Computed values

Within DFT (r2SCAN), a nickel substitutional on platinum (NiPt) in PdPtF5 (C2/c) (1 in 4) is found to have a DOS near EF (about ±0.4 eV) of 0.205 states/eV per atom, a spin polarisation near the Fermi level of 2.29 %, a net μ_spin per cell of 2 μB and a largest local magnetic moment (spin contribution) of 1.700 μB.
Within r2SCAN+D3(BJ)-ATM, Nb2Ta4HfC7 (C2/m) is found to have a DOS near EF (about ±0.4 eV) of 0.294 states/eV per atom.
Within DFT (r2SCAN), a neutral P vacancy (next to 6 Co and 3 Sc) in ScCoP (P31m) (27-atom cell) is found to have an average outward relaxation of the first-neighbor shell around the defect of -0.005 Å and a largest host-atom relaxation distance of 0.407 Å.
Al substituting for Si in Mg2Si (Pnma) (1 in 16) was studied in r2SCAN+SOC (remark: doubtful: it includes the strain energy of another functional's geometry), where its ΔE_sub equals 1.00 eV.
A neutral tin self-interstitial (Sn_i) in SnSi2Ge3 (Cc) (36-atom cell, from the pure elements) was studied in hybrid DFT (HSE06) (remark: doubtful: it includes the strain energy of another functional's geometry), where its E_f equals 4.84 eV.
Within DFT-PBEsol, the NiCo3Mn4(110) surface (P4/mmm) (4.0 Å film) is found to have a workfunction of 4.72 eV.
A neutral manganese vacancy defect (VMn) (next to 6 Mn) in GaMn8Zr3 (P3m1) (36-atom cell) was studied in HISS (remark: doubtful), where its net μ_spin per cell equals 69.86 μB.
Within DFT (LDA), a phosphorus substitutional on selenium (PSe) (3-fold site) in In3Se4 (R-3m) (1 in 16) (remark: doubtful: it includes the strain energy of another functional's geometry) is found to have a ΔE_sub of 1.38 eV.
Nb4SnAuC2 (C2/m) was studied in DFT-PBEsol, where its atomic volume equals 15.1 Å³ per atom.
MgCa2AsSb (Cmc21) was studied in r2SCAN0, where its computed energy gap equals 2.58 eV.
Within r2SCAN+rVV10, the CoRu2Sc3(101) surface (P4/mmm) (11.9 Å film) is found to have a computed energy gap of 0.00 eV.
A gold substitutional on platinum (AuPt) (next to 4 Ge, 3 Pd and 3 Pt) in NiPt2PdGe2 (P3m1) (1 in 12) was studied in hybrid DFT (HSE06), where its DOS near EF (about ±0.4 eV) equals 0.247 states/eV per atom.
A neutral cobalt-on-selenium antisite (CoSe) in shandite Sn2Co3Se2 (28-atom cell) was studied in HISS (remark: doubtful), where its net μ_spin per cell equals 18.99 μB.
A two-dimensional crystal of Bi2Sb4Se4Te5 (Cm) (2 layers) was studied in PBEsol+D3(BJ) (remark: doubtful), where its electron affinity (EA) equals 4.66 eV.
Ni5Pd2Fe (I4/mmm) was studied in EAM (force field), where its single-crystal elastic constant C44 equals 87.18 GPa, its ν (Hill average) equals 0.340, its isotropic aggregate VP equals 4.763 km s⁻¹, its S-wave velocity of the polycrystalline material equals 2.346 km s⁻¹ and its θD from the mean sound velocity equals 341.4 K.
Within DFT (r2SCAN), a cadmium substitutional on magnesium (CdMg) in MgSc2CSn (P2/m) (1 in 6) is found to have a DOS near EF (about ±0.4 eV) of 0.177 states/eV per atom.
A neutral sulfur-on-tungsten antisite (SW) (site 1 of 2) in MoW2NbS8 (Pmm2) (24-atom cell) was studied in r2SCAN+rVV10, where its DOS near EF (about ±0.4 eV) equals 0.365 states/eV per atom.
A carbon substitutional on phosphorus (CP) (site 1 of 2) in Al2In2NP3 (Pmm2) (1 in 12) was studied in DFT-PBEsol, where its ΔE_sub equals 2.41 eV.
Rb2LiAlF6 (P-3m1) was studied in hybrid DFT (HSE06), where its formation energy equals -3.31 eV atom⁻¹.
the Co3Mn(100) surface (I4/mmm) (5.2 Å film) was studied in DFT (r2SCAN) (remark: doubtful: it includes the strain energy of another functional's geometry), where its surface energy γ equals 1.92 J/m².
Within DFT (r2SCAN), the Pt3TiSi6(11-20) surface (P3m1) (3.8 Å film) is found to have an average nearest-neighbor distance of 2.371 Å, a slab thickness d between the centres of the outermost atoms of 2.449 Å and a closest atom–atom distance of 2.325 Å.
Within r2SCAN+rVV10, the (10-10) surface of La3FeGa3Ge2 (P-62m) (18.5 Å film) is found to have a DOS near EF (about ±0.2 eV) of 0.325 states/eV per atom.
A tungsten substitutional on zirconium (WZr) in Ni2ZrSi2 (P4/nmm) (1 in 8) was studied in DFT-PBEsol, where its DOS near EF (about ±0.4 eV) equals 0.485 states/eV per atom.
Within MACE-MPA-0 (machine-learned potential), Be substituting for Sn in Cd2SnO4 (Pbam) (1 in 4) is found to have a ΔE_sub of 2.73 eV.